DFT results

Compound	System	Theory	Remark	Result
clean Ru(0001) surface	bis(cyclopentadienyl)dimethylhafnium adsorbed on a full inhibitor layer of butanal (bound by butanal → C4H7O* + ½ H2; 3.8 per nm²), surface cell area 1.57 nm²	optB88-vdW//r2SCAN+rVV10	not checked against measurements	E_ads of the molecule (negative = bound) -0.86 eV
clean Cu(111) surface	reaction Ru(tmm)(CO)3 → Ru(CO)3* + tmm* (Ru(tmm)(CO)3 = tricarbonyl(trimethylenemethane)ruthenium) at a full inhibitor layer of butanoic acid (bound by nPrCOOH → C4H7O2* + ½ H2; 6.1 per nm²), less one molecule per cell,, surface cell area 1.48 nm², p = 10 Pa	transition-state theory on rev-vdW-DF2//r2SCAN+rVV10	not checked against measurements; an unconfirmed saddle; the inhibitors move aside, over an unknown barrier; the product can fall back, so it assumes a further step that takes 1 s; with estimated vibrations	log10(net TOF / s⁻¹) at 150 °C, without competing reactions -29.7; log10(net TOF / s⁻¹) at 250 °C, without competing reactions -26.6; log10(net TOF / s⁻¹) at 350 °C, without competing reactions -24.4
clean TiN(100)	(cyclopentadienyl)indium adsorbed on a full inhibitor layer of butanethiol (bound by BuSH → C4H9S* + ½ H2; 5.6 per nm²), surface cell area 1.78 nm²	rev-vdW-DF2//r2SCAN+rVV10	not checked against measurements; the reference layer relaxed to a lower form	E_ads of the molecule (negative = bound) -0.24 eV
clean W(110) surface	HfCl4 adsorbed on a full inhibitor layer of 1,2-ethanedithiol (bound by ethanedithiol → C2H5S2* + ½ H2; 3.4 per nm²), less one molecule per cell,, surface cell area 1.48 nm²	optB88-vdW//r2SCAN+rVV10	not checked against measurements	E_ads of the molecule (negative = bound) -2.30 eV
amorphous HfO₂ with 6.7 OH per 100 Å² of surface	tris(cyclopentadienyl)lanthanum adsorbed on a full inhibitor layer of (dimethylamino)trimethylsilane (bound by SiMe3(NMe2) + H* → SiC3H9* + C2H7N; 2.5 per nm²), surface cell area 1.19 nm², p = 10 Pa	transition-state theory on ωB97M-V//r2SCAN+rVV10	not checked against measurements; one patch of a glass that a learned potential made; with estimated vibrations	common logarithm of the fraction of sites occupied by the intact molecule at equilibrium at 250 °C, disregarding reactions -2.0
methylated a-SiO₂ (SiOCH model) with 2.8 Si-CH₃ and 1.4 OH per nm²	reaction O-[C3H9Si]* + Ir(MeCp)(chd) → O-Ir(chd)* + [C3H9Si]MeCp (Ir(MeCp)(chd) = (1,3-cyclohexadiene)(methylcyclopentadienyl)iridium) at a full inhibitor layer of (dimethylamino)trimethylsilane (bound by SiMe3(NMe2) + H* → SiC3H9* + C2H7N; 0.7 per nm²), surface cell area 1.45 nm²	optB88-vdW//r2SCAN+rVV10	not checked against measurements; a higher saddle may lie on the way; one patch of a glass that a learned potential made; the slab may have a lower form	transition-state energy referenced to the reactants at infinite separation 2.43 eV; activation barrier from the adsorbed state 3.32 eV